Calculated properties

When Ba3FeTa2O9 (P-3m1) (+1.5% biaxial strain in the (0001) plane) is calculated with r2SCAN (remark: doubtful: the cells may be in different spin or electronic states, so their differences needn't come from the stated change), the minimum first-shell distance around Ta is 1.933 Å.